DFT results

reaction CO* → C* + O* on Si-terminated CoSi2(111) precovered with 16.1 Si per nm², slab cell with a surface area of 1.12 nm² / optB88-vdW//rev-vdW-DF2 (remark: not checked against measurements; the surface itself rearranges) / reaction energy with each species adsorbed separately: -0.12 eV
N dangling bond (backed by three Ga) with O in place of the N near the interface of Al2SiO5 on GaN(0001), 1.2 Å inside GaN from interface 2, Al2SiO5/GaN on the (000-1) N face / HSE06 (remark: one site in one model; shallow levels aren't counted) / charge state with minimum formation energy at the GaN VBM: 2 e / equilibrium charge state with E_F at the conduction band edge of GaN: 0.00 e
the reaction NO* → N* + O* on Ni/Si-terminated NiSi(111) / rev-vdW-DF2 (remark: not checked against measurements) / reaction energy with each species adsorbed separately: -2.54 eV
gas-phase dissociative ionization e⁻ + BaMe2 → BaMe + CH3⁺ + 2 e⁻ / r²SCAN-D4//ωB97X-D3(BJ) (remark: not checked against measurements) / thermochemical threshold at 0 K: 12.05 eV